Calculated properties

Task: estimate the optB88-vdW result for hafnium(IV) telluride (P-3m1, trigonal) (-1.5% uniaxial strain parallel to [1-100]).
Answer: calculated band gap Eg 0.00 eV